DFT results

compound	symmetry	system	functional	result	observed
MgCdZnTe$_3$ (magnesium cadmium zinc telluride)	P3m1, trigonal	-	SevenNet-l3i5 (machine-learned potential)	arithmetic mean of the Voigt and Reuss shear moduli 13.88 GPa; Hill-averaged Young's modulus 36.93 GPa; elastic modulus C$_{11}$ 58.11 GPa; elastic modulus C$_{12}$ 26.77 GPa; elastic modulus C$_{13}$ 22.94 GPa; elastic modulus C$_{33}$ 64.86 GPa	-
Cd10SSe9	Cm	-	Stillinger-Weber (force field)	arithmetic mean of the Voigt and Reuss shear moduli 32.12 GPa; Hill-averaged Young's modulus 80.47 GPa	-
2H-silicon	-	-	GFN1-xTB (tight binding)	arithmetic mean of the Voigt and Reuss shear moduli 44.43 GPa; Hill-averaged Young's modulus 113.1 GPa; elastic modulus C$_{11}$ 149.8 GPa; elastic modulus C$_{12}$ 54.14 GPa; elastic modulus C$_{13}$ 41.82 GPa; elastic modulus C$_{33}$ 170.7 GPa	Si (Fd-3m): shear modulus = 64 GPa (300 K); Si (phase not stated): Young's modulus = 164 GPa (polycrystal, indentation modulus, as-grown fluidized-bed granules, nanoindentation)
Pd$_2$Ni$_2$SnSi$_3$ (palladium nickel tin silicide)	Pm, monoclinic	-	PET-OMat-S (machine-learned potential)	arithmetic mean of the Voigt and Reuss shear moduli 46.21 GPa; Hill-averaged Young's modulus 124.2 GPa	-
NbZr$_3$O$_8$ (niobium zirconium oxide)	I4/mmm, tetragonal	-	DFT-r2SCAN	arithmetic mean of the Voigt and Reuss shear moduli 111.2 GPa; Hill-averaged Young's modulus 292.3 GPa; elastic modulus C$_{11}$ 537.0 GPa; elastic modulus C$_{12}$ 128.8 GPa; elastic modulus C$_{13}$ 124.1 GPa; elastic modulus C$_{33}$ 539.7 GPa	-
SnPbSi$_6$ (tin lead silicide)	R3m, rhombohedral	on the lattice of SnGeSi6	PET-MAD-S 1.6 (machine-learned potential)	arithmetic mean of the Voigt and Reuss shear moduli 35.50 GPa; Hill-averaged Young's modulus 94.80 GPa; elastic modulus C$_{11}$ 148.8 GPa; elastic modulus C$_{12}$ 76.98 GPa; elastic modulus C$_{13}$ 62.57 GPa; elastic modulus C$_{33}$ 161.5 GPa	-
CoCu	R-3m	-	EAM (force field)	arithmetic mean of the Voigt and Reuss shear moduli 61.15 GPa; Hill-averaged Young's modulus 160.2 GPa; elastic modulus C$_{11}$ 253.2 GPa; elastic modulus C$_{12}$ 102.8 GPa; elastic modulus C$_{13}$ 74.14 GPa; elastic modulus C$_{33}$ 256.8 GPa	-
Li$_2$Al$_2$Se$_3$Te	C2, monoclinic	-	PET-MAD-S 1.6+D3(BJ) (machine-learned potential)	arithmetic mean of the Voigt and Reuss shear moduli 19.10 GPa; Hill-averaged Young's modulus 48.98 GPa	-
GaAl$_2$BN$_4$	Pmm2, orthorhombic	-	MACE-MPA-0 (machine-learned potential)	arithmetic mean of the Voigt and Reuss shear moduli 116.4 GPa; Hill-averaged Young's modulus 295.4 GPa; Poisson's ratio (Hill) 0.269; calculated Vickers hardness (empirical relation) 17.58 GPa; longitudinal wave speed c$_L$ in a polycrystal 9.443 km s⁻¹; transverse acoustic velocity v$_T$ in polycrystalline form 5.311 km s⁻¹	-
magnesium oxide (MgO)	Fm$\bar{3}$m, cubic	-	CHGNet 0.3.0 (machine-learned potential)	arithmetic mean of the Voigt and Reuss shear moduli 78.27 GPa; Hill-averaged Young's modulus 194.7 GPa; elastic modulus C$_{11}$ 214.6 GPa; elastic modulus C$_{12}$ 82.65 GPa; elastic modulus C$_{44}$ 87.73 GPa; Poisson's ratio (Hill) 0.244	shear modulus = 129.4 GPa (periclase), Young's modulus = 310 GPa (NaCl type, polycrystal), C11 = 289.2 GPa (rock-salt, single crystal, 293 K), C12 = 95.1 GPa (293 K), C44 = 154.6 GPa (rock-salt, single crystal, 293 K), Poisson's ratio = 0.18 (cubic)
Cs$_3$P (cesium phosphide)	Fm$\bar{3}$m, cubic	at 2 GPa	r2SCAN+SOC	arithmetic mean of the Voigt and Reuss shear moduli 6.45 GPa; Hill-averaged Young's modulus 17.79 GPa; elastic modulus C$_{11}$ 25.71 GPa; elastic modulus C$_{12}$ 24.21 GPa; elastic modulus C$_{44}$ 18.05 GPa	-
MgZn$_5$O$_6$ (magnesium zinc oxide)	P3m1, trigonal	-	MACE-MPA-0 (machine-learned potential)	arithmetic mean of the Voigt and Reuss shear moduli 41.24 GPa; Hill-averaged Young's modulus 111.9 GPa; elastic modulus C$_{11}$ 191.6 GPa; elastic modulus C$_{12}$ 110.1 GPa; elastic modulus C$_{13}$ 92.39 GPa; elastic modulus C$_{33}$ 192.8 GPa	-